Computed values

| crystal | space group | case | theory | remark | result |
|---|---|---|---|---|---|
| a 6-atom Mg cluster on Ti(0001) | - | lowest form found, unreacted with the surface | RPBE | the same calculation in r2SCAN+rVV10 missed its lab check; a larger cell may hold a lower, longer shape; the slab's magnetism may be an artefact | −E_form per atom of the adsorbed cluster, relative to isolated adatoms (positive = stable) 0.00 eV; reaction energy for cluster(N) → cluster(N−1) + isolated adatom, all adsorbed 0.07 eV; formation energy per metal atom (reference: bulk metal) -0.30 eV; per-atom atomisation energy of the adsorbed cluster into gas-phase atoms, leaving the clean slab 1.63 eV; splitting energy into 4-atom + 2-atom adsorbed clusters 0.07 eV; splitting energy into 3-atom + 3-atom adsorbed clusters 0.04 eV |
| amorphous In-Ga-Zn oxide (In:Ga:Zn = 1:4:1) | - | O atom (bonded to 3 Ga and 1 Zn; 3.07 Å from the defect) at an O vacancy holding one H (charge -1; as H on metal; the missing O was bonded to 2 Ga; nearest metals Ga at 1.9 Å, Ga at 2.3 Å, Zn at 2.6 Å, Ga at 2.9 Å and Zn at 3.0 Å) | r²SCAN | not checked against measurements; a learned potential made the glass; metals trap two of the electrons, and in HSE06 such forms are almost never as stable as charge +1; without the cell's charged background, about 0.2 eV higher per unit of positive charge; with the core hole its sign may differ | initial-state O 1s binding energy relative to the average for oxygen in the defect-free film -0.03 eV; O 1s BE shift (initial state only, same atom, defective minus pristine) -0.34 eV |
| zinc-blende AlP | F-43m | vanadium (V, which isn't a vacancy) on Al's site, with the pure elements as reservoirs | r2SCAN with HSE06 band edges | not checked against measurements | ΔHf (EF = E_VBM + Eg/2) 1.16 eV; thermodynamically stable charge state at EF = E_VBM + Eg/2 0.00 e |
| hydroxylated β-Ga2O3(010), with 5.8 terminal OH and 5.8 bridging OH per nm² | - | reaction O-GaMe2* + OH → O-GaMe(OH)* + Me (ligand's substitution by a radical; following O-H* + GaMe3 → O-GaMe2* + CH4; the grafted Ga is bonded to one O and one OH of the surface), 1.37 nm² cell | r2SCAN+rVV10 | not checked against measurements | energy of the separated products relative to the separated reactants -1.68 eV; best-site reaction energy including product desorption, from separated reactants to separated products (best of the sites found) -2.29 eV; energy change from separated reactants to products still adsorbed on the surface -1.83 eV; energy required to desorb the gaseous product 0.16 eV |
| single Co adatom at a close-packed step of Pt(100) | - | - | transition-state theory on PBEsol with r2SCAN+rVV10's prefactor | the same calculation in r2SCAN+rVV10 missed its lab check on barriers | adatom jump rate per path on the terrace at 25 °C 1.9e-07 s⁻¹; adatom jump rate per path on the terrace at 100 °C 0.0015 s⁻¹; adatom jump rate per path on the terrace at 250 °C 41 s⁻¹; adatom jump rate per path on the terrace at 400 °C 12000 s⁻¹ |
| CO adsorbed on Si-terminated MnP-type RhSi(011) (axes b < a < c) precovered with 2.5 Cl per nm² | - | 1.58 nm² cell | r2SCAN+rVV10//rev-vdW-DF2 | the same calculation in rev-vdW-DF2 missed its lab check on clean surfaces | adsorption energy (negative values indicate binding) -1.46 eV; change in adsorption energy relative to the clean surface (positive = weaker binding) -0.14 eV |
| the gas-phase protolysis Zr(OH)2Cl2 + H2O → Zr(OH)3Cl + HCl | - | - | ωB97M-V//ωB97X-D3(BJ) | - | quantum tunnelling correction factor at 100 °C from the Eckart model for the highest transition state 1; quantum tunnelling correction factor at 200 °C from the Eckart model for the highest transition state 1; quantum tunnelling correction factor at 300 °C from the Eckart model for the highest transition state 1; quantum tunnelling correction factor at 400 °C from the Eckart model for the highest transition state 1 |
| Si-H bond cleavage in SiH(SiH3)(OH)-H (Si cluster model) by aqueous F⁻ | - | 3 additional explicit water molecules, 1 M etchant, associative mechanism | r2SCAN-D4/SMD//B3LYP-D4 | this method missed its lab check | activation free energy at 25 °C (largest rise from the reactants or any earlier minimum) 61.7 kJ mol⁻¹; log10 k (Eyring, per bond, k in s⁻¹, 25 °C, 1 M etchant) 2.0 |